{"compound": "unsaturated bond on a Ga atom bonded to three N atoms, close to the interface of Si3N4 on the polar faces of Al0.25Ga0.75N", "system": "0.6 Å into the Al0.25Ga0.75N from interface 1, the metal face, (0001), of Al0.25Ga0.75N against Si3N4, total charge 0, reaction: Ga• + H2 → Ga-H + H", "method": "HISS", "remark": "one path at one site in one model; the released atom ends up bonded, not free; an end point may not be fully relaxed; not checked against measurements", "energy change from the isolated neutral dangling bond and gaseous H2 to the final state [eV]": 1.04, "reaction energy at infinite separation of reactants and products [eV]": 0.95}
{"compound": "•N≡Ga3 center near the SiO2 interface with polar GaN surfaces", "system": "1.0 Å into the GaN from interface 2, the N face, (000-1), of GaN against SiO2, total charge 0, reaction: N• + H2 → N-H + H", "method": "r2SCAN+rVV10", "remark": "one path at one site in one model; the products have a lower arrangement; not checked against measurements", "energy change from the isolated neutral dangling bond and gaseous H2 to the final state [eV]": 0.06}